First-principles data

Formula, Symmetry, System, Functional, Result
tetragonal Pb2HfSnO6, "P4/mmm, no. 123", external pressure of 5 GPa, SevenNet-0 (machine-learned potential), lowest optical phonon at the zone centre (negative if imaginary) -104.7 cm⁻¹
MoS2, -, "2D form, +2% in-plane biaxial strain", LAK, lowest optical phonon at the zone centre (negative if imaginary) 273.1 cm⁻¹
tetragonal YAg2B2C, "I4/mmm, no. 139", -, PBEsol, lowest optical phonon at the zone centre (negative if imaginary) 66.72 cm⁻¹
monoclinic Ca2GeO4, "P21/c, no. 14", -, rigid-ion Morse (force field), lowest optical phonon at the zone centre (negative if imaginary) 82.78 cm⁻¹
trigonal RuZrTiN3, "P3m1, no. 156", -, SevenNet-0 (machine-learned potential), lowest optical phonon at the zone centre (negative if imaginary) 18.99 cm⁻¹
monoclinic SrLa2ZrO6, "P21/c, no. 14", -, SevenNet-0+D3(BJ) (machine-learned potential), lowest optical phonon at the zone centre (negative if imaginary) 70.78 cm⁻¹
triclinic HfSi2GeO8, "P-1, no. 2", -, PBEsol, lowest optical phonon at the zone centre (negative if imaginary) 27.98 cm⁻¹; mean electronic relative permittivity 4.191; long-wavelength refractive index (mean over directions) 2.047
monoclinic MgSc2GeO6, "P21/c, no. 14", -, rigid-ion Morse (force field), lowest optical phonon at the zone centre (negative if imaginary) 77.18 cm⁻¹
tetragonal FePtNi6, "P4/mmm, no. 123", -, PET-OMat-S (machine-learned potential), lowest optical phonon at the zone centre (negative if imaginary) 116.0 cm⁻¹
rhombohedral Mg6WSO12, "R-3, no. 148", -, PBEsol, lowest optical phonon at the zone centre (negative if imaginary) 149.1 cm⁻¹
rhombohedral Y5Ga2N7, "R3m, no. 160", -, PET-OMat-S (machine-learned potential), lowest optical phonon at the zone centre (negative if imaginary) 34.11 cm⁻¹
CuPt-ordered InP0.5As0.5, -, under biaxial strain of -1.5% in the (0001) plane, PW91, lowest optical phonon at the zone centre (negative if imaginary) 47.31 cm⁻¹